{"compound": "CHClI⁻ + I dissociation channel of electron attachment to an isolated CHClI2 molecule", "method": "ωB97M-V//ωB97X-D3(BJ)", "remark": "not checked against measurements", "thermochemical onset at 0 K [eV]": 0.16}
{"compound": "gas-phase ion-pair formation e⁻ + AlCl2(NHtBu) → AlCl2⁻ + NHtBu⁺ (rearranged) + e⁻", "method": "r2SCAN-D4//ωB97X-D3(BJ)", "remark": "not checked against measurements", "thermochemical onset at 0 K [eV]": 6.96}
{"compound": "the gas-phase dissociative electron attachment e⁻ + CH2=CMeCOOMe → CH3OCO⁻ + CH3CCH2", "system": "parent molecule: methyl methacrylate", "method": "r2SCAN-D4//ωB97X-D3(BJ)", "remark": "not checked against measurements", "thermochemical onset at 0 K [eV]": 2.92}
{"compound": "gas-phase dissociative electron attachment e⁻ + Hf(EtCp)(NMe2)2 → Hf(EtCp)(NMe2) + NMe2⁻", "method": "ωB97M-V//ωB97X-D3(BJ)", "remark": "not checked against measurements; spin-contaminated", "thermochemical onset at 0 K [eV]": 3.44}
{"compound": "gas-phase ion-pair formation e⁻ + HfCp(OMe) → HfCp⁺ + OCH3⁻ + e⁻", "method": "r2SCAN-D4//ωB97X-D3(BJ)", "remark": "not checked against measurements; a ground state's spin is unsure", "thermochemical onset at 0 K [eV]": 9.66}
{"compound": "gas-phase ion-pair formation e⁻ + n-C4H10 → nPr⁺ (rearranged) + CH3⁻ + e⁻", "system": "parent molecule: butane", "method": "CCSD(T)//ωB97X-D3(BJ)", "remark": "not checked against measurements", "thermochemical onset at 0 K [eV]": 10.98}
{"compound": "the gas-phase ion-pair formation e⁻ + SiEtCl3 → SiEtCl2⁺ + Cl⁻ + e⁻", "method": "B2GP-PLYP-D3(BJ)//ωB97X-D3(BJ)", "remark": "not checked against measurements", "thermochemical onset at 0 K [eV]": 8.34}
{"compound": "the gas-phase dissociative ionization e⁻ + TeH(SMe) → Te(SMe) + H⁺ + 2 e⁻", "method": "B2GP-PLYP-D3(BJ)//ωB97X-D3(BJ)", "remark": "not checked against measurements", "thermochemical onset at 0 K [eV]": 16.01}